crystal & case & theory & remark & Al 2p3/2 BE (vs. E_vac of the adsorbate-free surface, one-point calibration to experiment) [eV] \\
\hline
amorphous Al2O3 with 7.2 F atoms/nm² & surface Al atom (bonded to 2 F and 2 O, and to Cl of the adsorbate; 0.1 Å below the adsorbate-free surface's top heavy atom) beside intact adsorbed BCl3, surface coverage 0.90 nm⁻² & r²SCAN ΔSCF on r²SCAN+rVV10 geometries & its lab check passed, but had no case like this; one small patch, and a learned potential made the glass; the surface is metastable, as it has a lower form; partly dissociated, with a bond stretched by over 18%; its calibration, in a metal, may not carry over; at best metastable, as a reacted form is lower; a bond of the surface opens & 81.32 \\